Relaxed structures from a DFT study of a free-standing (110) film of 6 cation layers cut from rutile (P42/mnm) TiO2; 2×1 cell, bare, doped with 2 In for Ti and 1 O vacancy per 38 Å² cell

They can include metastable forms, forms that only their symmetry keeps from distorting, and reference structures, such as a clean host or a free molecule. Many lattices were held, and may come from another functional. Learned potentials proposed many of the starting structures, and made any amorphous part.

A film (2 In, 47 O and 22 Ti atoms), relaxed in r2SCAN+rVV10:
71
Lattice="5.9013 0 0 0 6.4826 0 0 0 33.1" pbc="T T F"
O 0.036 3.286 7.024
O 2.987 3.287 7.024
Ti 1.511 3.285 8.083
Ti 4.461 3.285 8.083
O 1.511 1.265 8.196
O 4.462 1.265 8.197
O 1.511 5.306 8.199
O 4.462 5.306 8.199
Ti 0.036 0.044 8.542
Ti 2.986 0.044 8.541
O 0.036 3.286 9.572
O 2.987 3.286 9.573
O 0.036 0.046 10.331
O 2.987 0.046 10.331
Ti 0.037 3.287 11.39
Ti 2.987 3.287 11.393
O 1.512 2.003 11.574
O 4.463 2.003 11.574
O 1.511 4.571 11.574
O 4.463 4.571 11.574
Ti 1.512 0.046 11.738
Ti 4.461 0.046 11.738
O 0.036 0.047 12.888
O 2.987 0.046 12.887
O 0.037 3.284 13.569
O 2.988 3.286 13.571
Ti 1.512 3.284 14.744
Ti 4.47 3.284 14.746
O 1.511 1.306 14.873
O 4.463 1.307 14.872
O 1.511 5.265 14.867
O 4.463 5.265 14.866
Ti 0.037 0.044 15.016
Ti 2.988 0.041 15.023
O 0.035 3.294 16.117
O 2.987 3.287 16.11
O 0.035 0.041 16.885
O 2.988 0.034 16.883
Ti 0.035 3.283 17.998
Ti 2.986 3.279 17.967
O 1.506 2.013 18.102
O 4.466 2.013 18.104
O 1.519 4.554 18.126
O 4.451 4.554 18.128
Ti 1.507 0.041 18.24
Ti 4.47 0.041 18.246
O 0.04 0.021 19.435
O 2.985 0.098 19.435
O 2.978 3.236 20.071
O 0.032 3.258 20.078
Ti 1.522 3.233 21.249
Ti 4.429 3.234 21.268
O 4.53 1.301 21.44
O 1.562 5.238 21.385
O 4.41 5.239 21.36
Ti 2.99 0.015 21.525
O 1.444 1.291 21.478
Ti 0.034 6.443 21.597
O 2.971 3.216 22.618
O 0.019 3.418 22.579
O 3.066 0.209 23.395
O 5.9 6.126 23.449
Ti 0.214 3.746 24.345
In 3.028 2.124 24.403
O 0.841 2.111 24.677
Ti 0.786 0.174 25.08
O 4.395 3.647 25.054
O 1.555 4.776 25.104
In 3.591 5.58 25.156
O 2.491 0.703 25.903
O 5.304 6.372 26.076

A film (2 In, 47 O and 22 Ti atoms), relaxed in r2SCAN+rVV10:
71
Lattice="5.9013 0 0 0 6.4826 0 0 0 33" pbc="T T F"
O 0.003 3.231 6.991
O 2.954 3.231 6.991
Ti 1.478 3.231 8.05
Ti 4.43 3.231 8.05
O 1.478 1.21 8.154
O 4.429 1.21 8.154
O 1.478 5.252 8.156
O 4.429 5.252 8.156
Ti 0.003 6.473 8.494
Ti 2.953 6.473 8.495
O 0.003 3.231 9.54
O 2.953 3.231 9.538
O 0.003 6.475 10.285
O 2.953 6.475 10.285
Ti 0.003 3.231 11.364
Ti 2.954 3.231 11.359
O 1.479 1.947 11.536
O 4.429 1.947 11.536
O 1.479 4.519 11.533
O 4.428 4.519 11.533
Ti 1.475 6.471 11.687
Ti 4.43 6.471 11.687
O 0.003 6.474 12.837
O 2.953 6.474 12.839
O 0.003 3.238 13.536
O 2.953 3.238 13.533
Ti 1.487 3.237 14.722
Ti 4.427 3.237 14.716
O 1.479 1.257 14.815
O 4.426 1.257 14.815
O 1.48 5.219 14.821
O 4.427 5.219 14.82
Ti 2.953 6.478 14.934
Ti 0.003 6.48 14.964
O 0.001 3.239 16.078
O 2.951 3.238 16.087
O 0.001 0.004 16.821
O 2.954 0.004 16.822
Ti 0.003 3.246 17.948
Ti 2.954 3.247 17.994
O 1.475 1.974 18.075
O 4.431 1.974 18.076
O 1.474 4.518 18.069
O 4.43 4.518 18.07
Ti 1.498 0.006 18.159
Ti 4.408 0.006 18.16
O 0.004 0.004 19.364
O 2.952 0.005 19.354
O 0.001 3.253 20.042
O 2.948 3.251 20.061
Ti 0.014 0.015 21.339
O 4.428 1.28 21.33
Ti 1.455 3.257 21.255
Ti 4.465 3.257 21.267
O 4.428 5.224 21.333
O 1.481 1.274 21.351
O 1.482 5.23 21.353
Ti 2.966 0.012 21.533
O 2.931 3.251 22.633
O 5.901 3.251 22.567
O 5.892 0.01 23.299
O 3.029 0.011 23.367
Ti 2.969 3.252 24.45
Ti 4.646 0.01 24.617
In 5.895 3.25 24.69
In 1.519 0.009 24.82
O 4.261 1.925 24.871
O 4.261 4.578 24.871
O 1.643 2.023 25.062
O 1.642 4.477 25.065
O 5.691 0.011 26.009

A film (2 In, 47 O and 22 Ti atoms), relaxed in r2SCAN+rVV10:
71
Lattice="5.9013 0 0 0 6.4826 0 0 0 33.1" pbc="T T F"
O 0.008 3.249 7.021
O 2.959 3.249 7.021
Ti 1.484 3.249 8.079
Ti 4.434 3.249 8.079
O 1.483 1.229 8.191
O 4.434 1.229 8.191
O 1.484 5.27 8.193
O 4.435 5.27 8.193
Ti 0.009 0.008 8.534
Ti 2.959 0.008 8.535
O 0.008 3.248 9.569
O 2.959 3.248 9.57
O 0.009 0.01 10.325
O 2.959 0.01 10.325
Ti 0.009 3.248 11.387
Ti 2.96 3.248 11.39
O 1.484 1.966 11.571
O 4.435 1.966 11.57
O 1.483 4.536 11.567
O 4.434 4.536 11.567
Ti 1.484 0.006 11.731
Ti 4.436 0.006 11.73
O 0.009 0.008 12.88
O 2.96 0.008 12.88
O 0.008 3.258 13.564
O 2.96 3.257 13.567
Ti 1.481 3.258 14.742
Ti 4.438 3.258 14.743
O 1.484 1.277 14.856
O 4.434 1.277 14.858
O 1.484 5.236 14.864
O 4.435 5.236 14.866
Ti 0.01 0.016 15.012
Ti 2.96 0.018 15
O 0.01 3.248 16.111
O 2.958 3.256 16.109
O 0.011 0.02 16.875
O 2.958 0.027 16.871
Ti 0.004 3.263 17.996
Ti 2.959 3.265 17.97
O 1.495 1.989 18.121
O 4.427 1.989 18.115
O 1.48 4.531 18.101
O 4.441 4.531 18.093
Ti 1.488 0.023 18.227
Ti 4.424 0.022 18.224
O 0.006 0.043 19.432
O 2.961 6.449 19.408
O 0.002 3.278 20.064
O 2.974 3.302 20.076
Ti 1.461 3.302 21.192
O 1.523 1.297 21.348
Ti 4.374 3.297 21.338
O 4.392 1.282 21.383
O 1.405 5.237 21.429
Ti 0.012 0.113 21.493
O 4.515 5.245 21.462
Ti 2.956 6.477 21.561
O 0.019 3.106 22.564
O 2.991 3.311 22.634
O 2.874 6.358 23.356
O 0.044 0.443 23.502
Ti 0.367 2.567 24.27
In 3.02 3.675 24.703
O 0.922 4.272 24.666
In 4.19 0.405 24.921
Ti 1.252 6.19 24.938
O 1.878 1.744 25.009
O 4.647 2.461 25.132
O 2.923 5.478 25.767
O 5.892 6.442 26.079

A film (2 In, 47 O and 22 Ti atoms), relaxed in r2SCAN+rVV10:
71
Lattice="5.9013 0 0 0 6.4826 0 0 0 33.6" pbc="T T F"
O 0.004 3.243 7.012
O 2.954 3.243 7.012
Ti 1.478 3.243 8.071
Ti 4.429 3.243 8.071
O 1.479 1.221 8.166
O 4.431 1.221 8.165
O 1.479 5.264 8.165
O 4.431 5.264 8.164
Ti 0.004 0.002 8.497
Ti 2.955 0.001 8.502
O 0.004 3.243 9.56
O 2.956 3.243 9.559
O 0.004 0 10.291
O 2.957 0 10.291
Ti 0.005 3.237 11.386
Ti 2.956 3.237 11.386
O 1.482 1.955 11.546
O 4.432 1.955 11.549
O 1.481 4.528 11.548
O 4.431 4.528 11.551
Ti 1.473 6.477 11.684
Ti 4.439 6.477 11.688
O 0.007 0 12.838
O 2.954 0 12.842
O 0.011 3.239 13.55
O 2.954 3.238 13.552
Ti 1.484 3.238 14.745
Ti 4.436 3.238 14.749
O 1.485 1.256 14.827
O 4.428 1.256 14.814
O 1.486 5.221 14.825
O 4.428 5.221 14.813
Ti 2.958 6.481 14.883
Ti 0.005 6.478 14.977
O 2.966 3.238 16.108
O 5.899 3.238 16.098
O 2.973 6.479 16.81
O 5.892 6.478 16.817
O 1.484 1.956 18.047
Ti 0.011 3.233 18.012
Ti 2.954 3.238 18.015
O 1.483 4.518 18.047
O 4.433 1.968 18.122
O 4.433 4.506 18.122
Ti 1.538 6.476 18.113
Ti 4.372 6.476 18.146
O 0.014 6.479 19.344
O 2.945 6.478 19.339
O 0.144 3.238 20.032
O 2.835 3.238 20.084
Ti 0.03 6.48 21.174
Ti 1.464 3.239 21.281
In 4.456 3.239 21.432
O 1.353 1.32 21.606
O 1.353 5.158 21.606
O 4.605 1.221 21.667
O 4.605 5.257 21.665
In 2.95 6.48 21.889
O 2.869 3.24 22.92
O 0.119 3.24 22.978
O 2.915 0 24.017
Ti 0.023 3.241 24.698
Ti 2.95 3.241 24.657
O 4.438 1.982 25.033
O 4.438 4.5 25.032
O 1.485 1.987 25.111
O 1.485 4.496 25.11
Ti 1.623 0.001 25.417
Ti 4.296 0 25.371
O 5.895 -0.001 26.183
O 2.982 0 26.588

A film (2 In, 47 O and 22 Ti atoms), relaxed in r2SCAN+rVV10:
71
Lattice="5.9013 0 0 0 6.4826 0 0 0 33.6" pbc="T T F"
O 2.944 3.241 6.996
O 5.894 3.241 6.996
Ti 1.468 3.241 8.055
Ti 4.418 3.241 8.055
O 1.469 1.22 8.156
O 4.42 1.221 8.156
O 1.469 5.261 8.158
O 4.42 5.261 8.158
Ti 2.945 0 8.496
Ti 5.895 0 8.493
O 2.945 3.241 9.545
O 5.896 3.241 9.546
O 2.945 0.004 10.284
O 5.896 0.004 10.284
Ti 2.946 3.243 11.365
Ti 5.897 3.243 11.367
O 1.471 1.961 11.544
O 4.421 1.961 11.544
O 1.47 4.528 11.54
O 4.42 4.528 11.54
Ti 1.466 0.002 11.688
Ti 4.425 0.002 11.687
O 2.945 0.004 12.835
O 5.896 0.003 12.83
O 2.946 3.252 13.558
O 5.896 3.252 13.559
Ti 1.475 3.254 14.736
Ti 4.423 3.254 14.734
O 1.474 1.276 14.814
O 4.416 1.276 14.814
O 1.474 5.229 14.818
O 4.416 5.229 14.818
Ti 2.946 0.013 14.924
Ti 5.897 0.012 14.975
O 2.944 3.253 16.123
O 5.895 3.252 16.12
O 2.945 0.014 16.806
O 5.895 0.014 16.798
Ti 2.944 3.257 18
Ti 5.895 3.257 17.989
O 1.47 1.993 18.122
O 4.42 1.993 18.122
O 1.469 4.517 18.121
O 4.419 4.517 18.121
Ti 1.51 0.017 18.163
Ti 4.379 0.017 18.163
O 5.895 0.013 19.275
O 2.945 0.013 19.351
O 2.945 3.252 20.194
O 5.896 3.252 20.189
In 5.896 0.008 21.323
Ti 1.468 3.25 21.36
Ti 4.424 3.25 21.36
O 1.449 1.407 21.698
O 4.441 1.407 21.697
O 1.449 5.093 21.7
O 4.441 5.093 21.701
In 2.945 0.009 21.908
O 2.945 3.248 22.889
O 5.896 3.248 22.901
O 2.945 0.006 24.047
Ti 2.946 3.246 24.624
Ti 5.896 3.246 24.643
O 1.458 1.99 25.039
O 4.432 1.99 25.039
O 1.458 4.503 25.041
O 4.433 4.503 25.041
Ti 1.61 0.004 25.405
Ti 4.281 0.004 25.405
O 5.896 0.007 26.196
O 2.946 0.005 26.604

A film (2 In, 47 O and 22 Ti atoms), relaxed in r2SCAN+rVV10:
71
Lattice="5.9013 0 0 0 6.4826 0 0 0 33.7" pbc="T T F"
O 0.009 3.26 7.022
O 2.959 3.26 7.022
Ti 1.484 3.261 8.08
Ti 4.434 3.261 8.08
O 1.484 1.241 8.184
O 4.434 1.24 8.184
O 1.484 5.281 8.184
O 4.434 5.281 8.183
Ti 0.008 0.02 8.523
Ti 2.959 0.019 8.52
O 0.008 3.261 9.57
O 2.96 3.261 9.571
O 0.008 0.02 10.311
O 2.96 0.02 10.311
Ti 0.009 3.263 11.389
Ti 2.959 3.263 11.392
O 1.484 1.977 11.566
O 4.436 1.977 11.568
O 1.484 4.545 11.565
O 4.435 4.545 11.568
Ti 1.488 0.023 11.713
Ti 4.429 0.023 11.716
O 0.01 0.02 12.863
O 2.958 0.02 12.857
O 0.012 3.262 13.576
O 2.957 3.262 13.578
O 1.48 1.285 14.849
O 4.44 1.285 14.838
Ti 1.484 3.262 14.753
Ti 4.44 3.262 14.757
O 1.481 5.239 14.849
O 4.44 5.24 14.838
Ti 0.011 0.021 14.946
Ti 2.963 0.021 15.009
O 0 3.262 16.138
O 2.968 3.262 16.135
O 2.973 0.02 16.831
O 5.897 0.02 16.836
Ti 0.008 3.264 18.021
Ti 2.952 3.261 18.001
O 1.488 1.993 18.103
O 1.487 4.531 18.106
Ti 1.436 0.022 18.181
Ti 4.485 0.022 18.204
O 4.433 2.003 18.172
O 4.433 4.521 18.173
O 2.953 0.021 19.328
O 0.017 0.02 19.374
O 0.141 3.256 20.14
O 2.829 3.258 20.186
Ti 1.459 3.255 21.35
In 2.933 0.013 21.35
In 4.451 3.254 21.502
O 1.36 1.337 21.781
O 1.36 5.172 21.78
O 4.528 1.239 21.879
O 4.528 5.27 21.879
Ti 0.018 0.014 22.177
O 0.105 3.254 23.098
O 2.88 3.254 23.057
O 0.077 0.011 24.076
Ti 0.036 3.253 24.79
Ti 2.967 3.252 24.774
O 4.437 1.976 25.145
O 4.437 4.529 25.147
O 1.522 1.98 25.213
O 1.522 4.525 25.214
Ti 1.385 0.011 25.526
Ti 4.579 0.011 25.483
O 2.997 0.011 26.324
O 0.012 0.012 26.678

A film (2 In, 47 O and 22 Ti atoms), relaxed in r2SCAN+rVV10:
71
Lattice="5.9013 0 0 0 6.4826 0 0 0 33.4" pbc="T T F"
O 2.945 3.213 7.004
O 5.896 3.214 7.001
Ti 1.47 3.213 8.058
Ti 4.42 3.213 8.058
O 1.472 1.197 8.219
O 4.42 1.197 8.218
O 1.472 5.23 8.22
O 4.42 5.23 8.22
Ti 2.946 6.455 8.576
Ti 5.897 6.455 8.581
O 5.897 3.213 9.533
O 2.947 3.214 9.57
O 2.947 6.457 10.363
O 5.897 6.458 10.361
Ti 5.898 3.216 11.322
Ti 2.947 3.217 11.378
O 1.468 1.939 11.584
O 4.426 1.939 11.585
O 1.468 4.494 11.581
O 4.425 4.493 11.582
Ti 1.484 6.458 11.799
Ti 4.411 6.458 11.8
O 2.947 6.457 12.922
O 5.898 6.457 12.948
O 5.899 3.221 13.49
O 2.948 3.221 13.649
Ti 1.386 3.22 14.67
Ti 4.511 3.22 14.67
O 1.627 1.357 15.086
O 4.268 1.358 15.087
O 1.629 5.082 15.093
O 4.269 5.083 15.089
In 5.899 6.461 15.21
Ti 2.949 6.462 15.399
O 5.898 3.22 16.007
O 2.952 6.468 17.202
O 0 6.469 17.341
In 0.002 3.227 18.1
O 1.623 1.933 18.424
O 4.285 1.933 18.429
O 1.62 4.523 18.425
O 4.285 4.523 18.428
Ti 1.474 6.47 18.625
Ti 4.453 6.471 18.612
Ti 2.953 3.23 18.809
O 0.004 6.47 19.853
O 2.951 6.469 19.864
O 0.002 3.226 20.639
O 2.951 3.229 20.649
Ti 1.426 3.219 21.805
Ti 4.478 3.219 21.804
O 1.475 1.277 21.879
O 4.429 1.276 21.878
O 1.475 5.177 21.88
O 4.43 5.178 21.879
Ti 0.001 6.463 22.019
Ti 2.952 6.462 21.987
O 0.001 3.227 23.18
O 2.952 3.228 23.178
O 0.001 6.471 23.849
O 2.952 6.47 23.847
Ti 0.001 3.229 24.994
Ti 2.952 3.23 24.957
O 1.472 2.011 25.294
O 4.432 2.012 25.294
O 1.472 4.447 25.293
O 4.432 4.447 25.293
Ti 1.481 6.471 25.335
Ti 4.424 6.471 25.335
O 0.002 6.47 26.392
O 2.952 6.47 26.399

A film (2 In, 47 O and 22 Ti atoms), relaxed in r2SCAN+rVV10:
71
Lattice="5.9013 0 0 0 6.4826 0 0 0 33.4" pbc="T T F"
O 2.955 3.232 7.02
O 5.9 3.232 7.015
Ti 1.477 3.23 8.073
Ti 4.429 3.23 8.077
O 1.477 1.212 8.246
O 1.477 5.249 8.25
O 4.427 1.213 8.257
O 4.428 5.248 8.261
Ti 0.003 6.473 8.62
Ti 2.95 6.472 8.62
O 0.01 3.23 9.55
O 2.942 3.231 9.575
O 0.017 6.477 10.408
O 2.936 6.477 10.407
Ti 0.005 3.237 11.348
Ti 2.96 3.236 11.378
O 4.428 1.945 11.561
O 1.48 1.959 11.634
O 1.48 4.512 11.628
O 4.428 4.526 11.555
Ti 4.427 6.479 11.828
Ti 1.478 6.479 11.854
O 2.96 6.476 12.992
O 5.894 6.476 13.002
O 5.803 3.242 13.443
O 3.094 3.243 13.586
Ti 4.544 3.242 14.633
In 1.469 3.242 14.778
O 1.496 1.22 15.12
O 4.397 1.303 15.077
O 4.398 5.18 15.082
O 1.495 5.263 15.127
Ti 2.967 0.001 15.295
Ti 5.897 0.001 15.295
O 5.775 3.241 16.225
O 2.963 0.007 17.139
O 5.865 0.007 17.093
Ti 5.864 3.247 18.015
O 1.355 1.933 18.292
O 1.353 4.563 18.289
O 4.512 1.932 18.37
O 4.511 4.564 18.366
Ti 1.447 0.006 18.544
Ti 4.414 0.007 18.561
In 2.925 3.248 18.595
O 0 0.007 19.737
O 2.922 0.007 19.718
O 2.934 3.26 20.647
O 5.895 3.259 20.582
Ti 1.425 3.262 21.738
Ti 4.454 3.262 21.727
O 1.464 1.293 21.83
O 4.412 1.293 21.821
O 1.465 5.224 21.835
O 4.413 5.224 21.826
Ti 2.938 0.019 22.018
Ti 5.89 0.02 21.998
O 2.943 3.257 23.149
O 5.885 3.257 23.137
O 2.94 0.02 23.832
O 5.888 0.02 23.824
Ti 2.939 3.26 24.918
Ti 5.889 3.26 24.936
Ti 1.462 0.019 25.327
Ti 4.417 0.019 25.327
O 1.458 2.038 25.254
O 4.42 2.038 25.258
O 1.458 4.484 25.251
O 4.42 4.484 25.254
O 2.939 0.019 26.382
O 5.89 0.018 26.385

A film (2 In, 47 O and 22 Ti atoms), relaxed in r2SCAN+rVV10:
71
Lattice="5.9013 0 0 0 6.4826 0 0 0 33.5" pbc="T T F"
O 2.945 3.227 7.02
O 5.896 3.227 7.017
Ti 1.47 3.227 8.074
Ti 4.419 3.226 8.074
O 1.47 1.21 8.235
O 4.419 1.21 8.235
O 1.47 5.242 8.239
O 4.419 5.242 8.239
Ti 2.945 6.468 8.594
Ti 5.896 6.469 8.599
O 2.945 3.227 9.584
O 5.896 3.226 9.553
O 2.946 6.473 10.379
O 5.896 6.473 10.379
Ti 5.897 3.232 11.342
Ti 2.946 3.232 11.389
O 1.467 1.955 11.606
O 4.425 1.955 11.605
O 1.467 4.507 11.601
O 4.424 4.506 11.601
Ti 1.483 6.474 11.819
Ti 4.411 6.474 11.819
O 2.946 6.472 12.935
O 5.897 6.472 12.966
O 5.897 3.237 13.53
O 2.946 3.237 13.663
Ti 1.397 3.236 14.69
Ti 4.496 3.236 14.69
O 1.625 1.387 15.092
O 4.267 1.388 15.094
O 1.627 5.084 15.098
O 4.268 5.085 15.096
In 5.897 6.477 15.236
Ti 2.946 6.478 15.417
O 5.897 3.236 16.103
O 2.947 0.001 17.185
O 5.899 0.003 17.301
Ti 5.898 3.242 17.983
O 1.361 1.952 18.363
O 4.536 1.951 18.364
O 1.358 4.535 18.361
O 4.535 4.536 18.36
Ti 1.413 0.002 18.629
Ti 4.474 0.002 18.635
In 2.948 3.244 18.707
O 2.947 0.003 19.778
O 5.897 0.003 19.86
O 2.947 3.253 20.748
O 5.898 3.251 20.688
Ti 1.429 3.252 21.835
Ti 4.465 3.252 21.836
O 1.472 1.286 21.923
O 4.421 1.286 21.923
O 1.473 5.216 21.927
O 4.422 5.216 21.927
Ti 2.947 0.01 22.105
Ti 5.898 0.01 22.107
O 5.898 3.25 23.24
O 2.947 3.25 23.251
O 2.948 0.012 23.924
O 5.898 0.013 23.927
Ti 2.948 3.253 25.019
Ti 5.898 3.252 25.04
Ti 1.471 0.012 25.425
Ti 4.425 0.012 25.425
O 1.467 2.03 25.357
O 4.429 2.03 25.357
O 1.466 4.476 25.354
O 4.429 4.476 25.354
O 2.948 0.011 26.479
O 5.899 0.011 26.483
